Compound	Case	Method	Remark	Surface stress along the 5.06 Å cell edge (tensile positive) [N/m]	Surface stress perpendicular to the 5.06 Å cell edge (tensile positive) [N/m]	Magnitude of the surface shear stress along the 5.06 Å cell edge [N/m]
unsupported 6-cation-layer (100) slab cleaved from ferroelectric o-ZrO$_{2}$ (Pca21)	c as the polar axis, uptake of 1 HCl per surface in a 26 Å² cell	r2SCAN+rVV10	not checked against measurements	-1.94	-2.15	2.26
unsupported 8-cation-layer (110) slab cleaved from ferroelectric o-Hf$_{0.5}$Zr$_{0.5}$O$_{2}$ (Pca21)	[001] polar axis, Hf and Zr on alternating atomic planes, HCl adsorbed on both surfaces at 1 per 37 Å² each	r2SCAN+rVV10	not checked against measurements	-1.53	0.65	0.01